{"formula": "La6SbBi5", "sg": "C2/m, no. 12", "xc": "SCAN", "remark": "doubtful: it includes the strain energy of another functional's geometry", "E_form [eV atom⁻¹]": -1.28}